DFT results

crystal & method & remark & result \\
\hline
film of NbRh$_{3}$ on 3C-SiC(001) & DFT-r2SCAN & - & interfacial energy 1.39 J/m2 \\
Pmmn Cu3Sn(100) on P-3m1 CaCd2Sb2(0001) & r²SCAN+rVV10 & this method failed a lab check: work of separation & interface separation energy 0.97 J/m2 \\